Calculated properties

Task: estimate the PBE result for In2AsSb (space group P-4m2) (at 1.5 GPa) (remark: without LO-TO splitting).
Answer: highest Γ-point phonon frequency 196 1/cm

Task: estimate the bond-order (force field) result for ordered Cd0.5Zn0.5Te (space group P-4m2) (biaxially strained by +2.4% in the (110) plane, cell otherwise fixed) (remark: without LO-TO splitting).
Answer: highest Γ-point phonon frequency 223 1/cm